Calculated properties

HSE06 on r2SCAN geometries predicts that substitutional N on the Si site at the Si-core 30° Shockley partial in the basal plane of C1 Si1 in P63mc, no. 186 (4H polytype, Burgers vector 1/3⟨1-100⟩, line along ⟨11-20⟩, glide plane (0001), core structure: glide set, with its core atoms paired along the line, one defect per 12.3 Å of line) (remark: the same calculation in r2SCAN missed its lab check in Si) has a binding energy to the dislocation (positive = attractive) for a mid-gap Fermi level, charge state 0 at the core and +1 in the bulk of 2.99 eV, a defect–dislocation binding energy for q = +1, positive for attraction of 2.88 eV, a defect–dislocation binding energy for q = 0, positive for attraction of 3.26 eV and a defect–dislocation binding energy for q = -1, positive for attraction of 3.40 eV.